DFT results

We ran SevenNet-0 (machine-learned potential) on Sc4FeRuPd2 in P4/mmm, No. 123 and found that its enthalpy of mixing ΔH_mix from the P4/mmm end members Sc2RuPd and Sc2FePd is 3.173 meV atom⁻¹.